HSE06 hybrid DFT run on V2Fe (P-3m1) finished: calculated bandgap = 0.00 eV
PET-MAD-S 1.6+D3(BJ) (machine-learned potential) run on Ba6TiO8 (Fm-3m) finished: longitudinal wave velocity of the polycrystalline aggregate = 5.084 km/s, transverse wave speed c_T in a polycrystalline solid = 2.790 km/s, θ_D from elastic constants = 341.6 K
r²SCAN+SOC run on Au2VNb (P4/mmm) finished: D(E) averaged from about 0.4 eV below to about 0.4 eV above E_F = 0.993 states/eV per atom, alloy formation enthalpy from the P4/mmm parent compounds NbAu and VAu = 15.25 meV/atom
SevenNet-l3i5 (machine-learned potential) run on HfTaNbCu (F-43m) finished: shear modulus (VRH average) = 18.67 GPa, Young's modulus E in the Hill approximation = 53.55 GPa, elastic constant C11 = 135.3 GPa, elastic constant C12 = 134.1 GPa, elastic constant C44 = 59.25 GPa, ν_H = 0.434
r2SCAN meta-GGA run on In5PAs4 (I-4) (remark: doubtful: the gap is so narrow that the bands may be inverted) finished: m_e* = 0.02 m_e
PBEsol+DMFT run on AlNiCuMg (F-43m), in the unit cell of MgPtNiAl finished: calculated bandgap = 0.00 eV
DFT (PBEsol) run on Ba2N2Cl (C2/c) finished: formation energy = -1.35 eV per atom
DFT (PBEsol) run on CuYS2 (P3m1) finished: θ_D from elastic constants = 352.5 K